- gas-phase dissociation AlH2(OSiMe3)⁺ → AlH2 + OSiMe3⁺ (rearranged): ωB97M-V//ωB97X-D3(BJ) (remark: not checked against measurements) dissociation energy at 0 K 2.65 eV
- adlayer of Cp on Si-terminated IrSi(011) (axes b < a < c), A = 1.57 nm²: optB88-vdW//rev-vdW-DF2 (remark: not checked against measurements) ΔEf per adsorbate at 0.6 nm^-2 vs. CH₄(g) and H₂(g), mean 4.94 eV, ΔEf per adsorbate at 1.3 nm^-2 vs. CH₄(g) and H₂(g), mean 4.90 eV, ΔEf per adsorbate at 1.9 nm^-2 vs. CH₄(g) and H₂(g), mean 4.87 eV, ΔEf per adsorbate at 2.5 nm^-2 vs. CH₄(g) and H₂(g), mean 4.83 eV, ΔEf per adsorbate at 3.2 nm^-2 vs. CH₄(g) and H₂(g), mean 5.00 eV, ΔEf per adsorbate at 3.8 nm^-2 vs. CH₄(g) and H₂(g), mean 5.12 eV
- unsupported 6-cation-layer ZrO₂ (-111) slab cleaved from the monoclinic P21/c phase, bare, doped with 1 La for Zr and 1 interstitial H per 44 Å² cell, dopants in the outermost cation layer: r2SCAN+rVV10 (remark: not checked against measurements; the k-mesh can miss a band edge) ionisation energy I for the face near the dopant sites 5.67 eV, far-side ionization potential (IP) 6.85 eV, electron affinity of the surface near the dopants 1.79 eV, EA (far face) 2.97 eV, calculated bandgap energy (counting any surface states) 3.88 eV
- α-quartz SiO2 (P3221), F on O's site next to Ge on Si's site, charge 0, spin 1/2, about C1 symmetry, nucleus: Si with 4 O at 1.60 to 1.61 Å, 3.17 Å from the atom with the most spin: DD-PBE0 on HSE06 geometries net unpaired spin inside the atomic Voronoi polyhedron 0.005 electrons